polar orthorhombic (Pca21) HfO2 with Sn on 6.25% of the cation sites, (111) film at +2% biaxial strain, one quasi-random Hf30Sn2O64 cell, single domain, axis 1 the long one and 3 along the polarization as counted from fluorite / r2SCAN+rVV10 (remark: not checked against measurements) / piezoelectric constant e33 -1.96 C/m² / piezoelectric constant e31 -3.41 C/m² / piezoelectric constant e32 -2.01 C/m² / piezoelectric constant e15 -0.56 C/m² / piezoelectric constant e24 0.49 C/m²
wurtzite Al0.83Sc0.17N alloyed with Lu at 8.33% of the cation sites, no applied stress, one SQS realization with cell contents Al36Sc8Lu4N48, uniformly poled (one domain) / DFT (LDA) (remark: not checked against measurements) / piezoelectric constant e33 2.39 C/m² / piezoelectric constant e31 -0.78 C/m² / piezoelectric constant e15 -0.30 C/m² / piezoelectric constant e31,f of a clamped film -2.16 C/m²
Pca2₁ HfO2 with 3.12% Ba on cation sites, compensated by vacancies on 1.56% of O sites, single-domain (001) epitaxial film at -1% in-plane biaxial strain, single Hf31BaO63 SQS, 1 ∥ long axis, 3 ∥ polarization defined relative to the fluorite phase / r2SCAN+rVV10 (remark: not checked against measurements) / piezoelectric constant e33 -1.15 C/m² / piezoelectric constant e31 -1.19 C/m² / piezoelectric constant e32 -1.58 C/m² / piezoelectric constant e15 -0.14 C/m² / piezoelectric constant e24 0.62 C/m²
polar orthorhombic (Pca21) Hf0.5Zr0.5O2 with Ge on 3.12% of the cation sites and uncompensated vacancies on 1.56% of the O sites, stress-free, one quasi-random Zr16Hf15GeO63 cell, single domain, axis 1 the long one and 3 along the polarization as counted from fluorite / hybrid DFT (HSE06) (remark: not checked against measurements) / piezoelectric constant e33 -1.36 C/m² / piezoelectric constant e31 -1.86 C/m² / piezoelectric constant e32 -1.59 C/m² / piezoelectric constant e15 -0.39 C/m² / piezoelectric constant e24 0.58 C/m²
wurtzite AlN alloyed with La at 16.7% of the cation sites, (0001) layer biaxially strained by -2%, one quasi-random Al40La8N48 structure, one polar domain / DFT (r2SCAN) (remark: not checked against measurements) / piezoelectric constant e33 0.82 C/m² / piezoelectric constant e31 -0.68 C/m² / piezoelectric constant e15 -0.68 C/m² / piezoelectric constant e31,f of a clamped film -0.95 C/m²
Sr-Hf co-doped wurtzite GaN with 4.17% Sr and 4.17% Hf on the cation sites, no applied stress, one SQS realization with cell contents Ga44Sr2Hf2N48, uniformly poled (one domain) / r2SCAN+rVV10 (remark: not checked against measurements) / piezoelectric constant e33 0.96 C/m² / piezoelectric constant e31 -0.44 C/m² / piezoelectric constant e15 -0.32 C/m² / piezoelectric constant e31,f of a clamped film -0.74 C/m²
Ga,Nb-codoped polar orthorhombic HfO2 (Pca2₁) with 12.5% Ga and 12.5% Nb on the cation sites, stress-free, one Hf24Ga4Nb4O64 SQS, monodomain, 1 = long axis, 3 = polarization direction with fluorite as the nonpolar reference / DFT (r2SCAN) (remark: not checked against measurements; functionals disagree widely) / piezoelectric constant e33 -2.84 C/m²
Y,Ta-codoped polar orthorhombic ZrO2 (Pca2₁) with 12.5% Y and 12.5% Ta on the cation sites, stress-free, one Zr24Y4Ta4O64 SQS, monodomain, 1 = long axis, 3 = polarization direction with fluorite as the nonpolar reference / r2SCAN+rVV10 (remark: not checked against measurements) / piezoelectric constant e33 -1.89 C/m² / piezoelectric constant e31 -2.01 C/m² / piezoelectric constant e32 -1.92 C/m² / piezoelectric constant e15 -0.29 C/m² / piezoelectric constant e24 0.76 C/m²
wurtzite Al0.75Sc0.25N alloyed with B at 8.33% of the cation sites, (0001) layer biaxially strained by -2%, one quasi-random Al32Sc12B4N48 structure, one polar domain / DFT (LDA) (remark: not checked against measurements) / piezoelectric constant e33 1.96 C/m² / piezoelectric constant e31 -0.63 C/m² / piezoelectric constant e15 -0.43 C/m² / piezoelectric constant e31,f of a clamped film -1.54 C/m²
Ca-Si co-doped wurtzite AlN with 8.33% Ca and 8.33% Si on the cation sites, (0001) layer biaxially strained by 0%, one quasi-random Al40Ca4Si4N48 structure, one polar domain / DFT (LDA) (remark: not checked against measurements) / piezoelectric constant e33 1.67 C/m² / piezoelectric constant e31 -0.59 C/m² / piezoelectric constant e15 -0.42 C/m² / piezoelectric constant e31,f of a clamped film -1.19 C/m²
wurtzite GaN with B on 16.7% of the cation sites, (0001) film at +1% biaxial strain, one quasi-random Ga40B8N48 cell, single domain / DFT (LDA) (remark: not checked against measurements; linear only in small strains; functionals disagree widely) / piezoelectric constant e33 0.50 C/m²
wurtzite GaN alloyed with Sc at 16.7% of the cation sites, (0001) layer biaxially strained by -3%, one quasi-random Ga40Sc8N48 structure, one polar domain / DFT (PBEsol) (remark: not checked against measurements) / piezoelectric constant e33 0.52 C/m² / piezoelectric constant e31 -0.66 C/m² / piezoelectric constant e15 -0.46 C/m² / piezoelectric constant e31,f of a clamped film -0.84 C/m²
Pca2₁ ZrO2 with 6.25% Y on cation sites, compensated by vacancies on 1.56% of O sites, single-domain (111) epitaxial film at -1% in-plane biaxial strain, single Zr30Y2O63 SQS, 1 ∥ long axis, 3 ∥ polarization defined relative to the fluorite phase / DFT (r2SCAN) (remark: not checked against measurements) / piezoelectric constant e33 -1.40 C/m² / piezoelectric constant e31 -1.18 C/m² / piezoelectric constant e32 -1.73 C/m² / piezoelectric constant e15 -0.16 C/m² / piezoelectric constant e24 0.74 C/m²
wurtzite ZnO with Ca on 25% of the cation sites, (0001) film at 0% biaxial strain, one quasi-random Zn36Ca12O48 cell, single domain / r2SCAN+rVV10 (remark: not checked against measurements) / piezoelectric constant e33 1.82 C/m² / piezoelectric constant e31 -0.64 C/m² / piezoelectric constant e15 -0.45 C/m² / piezoelectric constant e31,f of a clamped film -2.01 C/m²
Sc,Nb-codoped polar orthorhombic HfO2 (Pca2₁) with 12.5% Sc and 12.5% Nb on the cation sites, stress-free, one Hf24Sc4Nb4O64 SQS, monodomain, 1 = long axis, 3 = polarization direction with fluorite as the nonpolar reference / DFT (LDA) (remark: not checked against measurements) / piezoelectric constant e33 -1.46 C/m² / piezoelectric constant e31 -1.54 C/m² / piezoelectric constant e32 -1.50 C/m² / piezoelectric constant e15 -0.25 C/m² / piezoelectric constant e24 0.74 C/m²
Hf-doped wurtzite ZnO with Hf on 2.08% of cation sites and charge-compensating vacancies on 2.08% of cation sites, no applied stress, one SQS realization with cell contents Zn46HfO48, uniformly poled (one domain) / r2SCAN+rVV10 (remark: not checked against measurements) / piezoelectric constant e33 1.58 C/m² / piezoelectric constant e31 -0.57 C/m² / piezoelectric constant e15 -0.49 C/m² / piezoelectric constant e31,f of a clamped film -1.49 C/m²
B-Lu co-doped wurtzite AlN with 8.33% B and 8.33% Lu on the cation sites, no applied stress, one SQS realization with cell contents Al40B4Lu4N48, uniformly poled (one domain) / hybrid DFT (HSE06) (remark: not checked against measurements) / piezoelectric constant e33 1.62 C/m² / piezoelectric constant e31 -0.53 C/m² / piezoelectric constant e15 -0.30 C/m² / piezoelectric constant e31,f of a clamped film -1.12 C/m²
Al- and F-doped o-HfO2 (Pca2₁), Al on 12.5% of cation sites and F on 6.25% of anion sites, stress-free, one Hf28Al4O60F4 SQS, monodomain, 1 = long axis, 3 = polarization direction with fluorite as the nonpolar reference / DFT (r2SCAN) (remark: not checked against measurements; a more distorted form of the stress-free polar phase is lower) / piezoelectric constant e33 -1.90 C/m² / piezoelectric constant e31 -3.57 C/m² / piezoelectric constant e32 -1.91 C/m² / piezoelectric constant e15 -0.73 C/m² / piezoelectric constant e24 0.39 C/m²
Ga-La co-doped wurtzite AlN with 16.7% Ga and 16.7% La on the cation sites, no applied stress, one SQS realization with cell contents Al32Ga8La8N48, uniformly poled (one domain) / DFT (PBEsol) (remark: not checked against measurements) / piezoelectric constant e33 1.24 C/m² / piezoelectric constant e31 -0.58 C/m² / piezoelectric constant e15 -0.54 C/m² / piezoelectric constant e31,f of a clamped film -1.01 C/m²
non-centrosymmetric orthorhombic HfO2 (Pca2_1) with a cation-site Y fraction of 12.5%, a compensating O-site vacancy fraction of 3.12% and the dopants filling neighbouring cation sheets one at a time perpendicular to the a direction, zero external stress, Hf28Y4O62 periodic cell, one domain, index 1 for the long axis and 3 for the polar axis, pointing along P relative to fluorite / hybrid DFT (HSE06) (remark: not checked against measurements) / piezoelectric constant e33 -0.90 C/m² / piezoelectric constant e31 -0.75 C/m² / piezoelectric constant e32 -1.13 C/m² / piezoelectric constant e15 -0.06 C/m² / piezoelectric constant e24 0.68 C/m²
wurtzite ZnO alloyed with Sr at 8.33% of the cation sites, no applied stress, one SQS realization with cell contents Zn44Sr4O48, uniformly poled (one domain) / DFT (LDA) (remark: not checked against measurements) / piezoelectric constant e33 1.36 C/m² / piezoelectric constant e31 -0.65 C/m² / piezoelectric constant e15 -0.51 C/m² / piezoelectric constant e31,f of a clamped film -1.43 C/m²
wurtzite GaN with Sc on 33.3% of the cation sites, (0001) film at +3% biaxial strain, one quasi-random Ga32Sc16N48 cell, single domain / DFT (LDA) (remark: not checked against measurements) / piezoelectric constant e33 3.03 C/m² / piezoelectric constant e31 -0.46 C/m² / piezoelectric constant e15 -0.13 C/m² / piezoelectric constant e31,f of a clamped film -2.59 C/m²
wurtzite GaN alloyed with Sc at 66.7% of the cation sites, no applied stress, one SQS realization with cell contents Sc32Ga16N48, uniformly poled (one domain) / DFT (r2SCAN) (remark: not checked against measurements) / piezoelectric constant e33 5.10 C/m² / piezoelectric constant e31 -0.89 C/m² / piezoelectric constant e15 -0.03 C/m² / piezoelectric constant e31,f of a clamped film -5.17 C/m²
Ti-doped wurtzite ZnO with Ti on 4.17% of cation sites and charge-compensating vacancies on 4.17% of cation sites, no applied stress, one SQS realization with cell contents Zn44Ti2O48, uniformly poled (one domain) / DFT (r2SCAN) (remark: not checked against measurements) / piezoelectric constant e33 1.30 C/m² / piezoelectric constant e31 -0.61 C/m² / piezoelectric constant e15 -0.44 C/m² / piezoelectric constant e31,f of a clamped film -1.28 C/m²